DFT results

With mBEEF, we obtain for L12 TiPd3 (Pm-3m) (-2.4% biaxial strain in the (111) plane) an elastic strain energy of 23.70 meV/atom and a half-trace of the in-plane stress tensor (compression negative) of -11.20 GPa.

Calculations on 4H-Ge (+1.5% [0001]/[11-20] shear strain) with Tersoff (force field) yield an elastic strain energy of 0.856 meV/atom and a shear stress of 0.803 GPa.

With r2SCAN, we obtain for Ni2Ag2In5Bi (P3m1) (+1.5% biaxial strain in the (0001) plane) an elastic strain energy of 3.510 meV/atom and a half-trace of the in-plane stress tensor (compression negative) of 1.531 GPa.

With r²SCAN+D3(BJ), we obtain for CH3F2NOS (#2) (ε_biax = +1% in the (100) plane) an elastic strain energy of 0.124 meV/atom and a half-trace of the in-plane stress tensor (compression negative) of 0.181 GPa.

Calculations on C7H8N4Te (#4) (ε_biax = -2% in the (010) plane) with rVV10 yield an elastic strain energy of 0.300 meV/atom and a half-trace of the in-plane stress tensor (compression negative) of -0.293 GPa.

Calculations on Pb2STe (R3m) (+1% biaxial strain in the (0001) plane) with SevenNet-l3i5 (machine-learned potential) yield an elastic strain energy of 1.117 meV/atom and a half-trace of the in-plane stress tensor (compression negative) of 0.574 GPa.

Calculations on Mo2WPt6Cu3 (#65) (ε_biax = +1% in the (001) plane) with EAM (force field) yield an elastic strain energy of 0.918 meV/atom and a half-trace of the in-plane stress tensor (compression negative) of 0.960 GPa.

With PET-MAD-S 1.6 (machine-learned potential), we obtain for ordered InTa0.5Nb0.5O4 (#3) (ε_biax = +1.2% in the (010) plane) an elastic strain energy of 3.152 meV/atom and a half-trace of the in-plane stress tensor (compression negative) of 3.472 GPa.

With MACE-MPA-0 (machine-learned potential), we obtain for RbCrVCl6 (#163) (ε_biax = +0.5% in the (0001) plane) an elastic strain energy of 0.221 meV/atom and a half-trace of the in-plane stress tensor (compression negative) of 0.222 GPa.

Calculations on BaNiO2 (#63) ((100) biaxial strain, ε_∥ = +2.4%, ε_⊥ = 0) with HSE06 (remark: doubtful: two programs disagree under PBEsol) yield an elastic strain energy of 10.04 meV/atom.

Calculations on SrMgAg2In2 (#164) (ε_biax = -0.5% in the (0001) plane) with r²SCAN+SOC (remark: doubtful) yield an elastic strain energy of 0.654 meV/atom.

Calculations on ScInSi2O7 (Imma) (-3% biaxial strain in the (001) plane, other dimensions held) with PBEsol yield an elastic strain energy of 35.94 meV/atom and a half-trace of the in-plane stress tensor (compression negative) of -21.34 GPa.

With MACE-MPA-0 (machine-learned potential), we obtain for FeCo9Pt2 (#156) (ε_biax = +2% in the (11-20) plane) an elastic strain energy of 10.58 meV/atom and a half-trace of the in-plane stress tensor (compression negative) of 6.874 GPa.

Calculations on Pd3Cu2In2 (R-3m) (-1% biaxial strain in the (0001) plane) with SevenNet-0 (machine-learned potential) yield an elastic strain energy of 2.268 meV/atom and a half-trace of the in-plane stress tensor (compression negative) of -2.243 GPa.

With PET-MAD-S 1.6 (machine-learned potential), we obtain for anti-Ruddlesden–Popper Ca4As2O ((100) biaxial strain, ε_∥ = +1.5%, ε_⊥ = 0) an elastic strain energy of 4.725 meV/atom and a half-trace of the in-plane stress tensor (compression negative) of 2.148 GPa.

With PBEsol, we obtain for ordered MgSn0.5Si0.5N2 (#82) (ε_biax = -4.5% in the (001) plane) an elastic strain energy of 26.47 meV/atom and a half-trace of the in-plane stress tensor (compression negative) of -8.311 GPa.